Computed values

compound & space group & theory & calculated largest energy gap near the Fermi level [eV] & calculated ε(lowest unoccupied) − ε(highest occupied) [eV] \\
\hline
Pb3CdSe3Te & R3m & DFT (r2SCAN) & 0.875 & 0.875 \\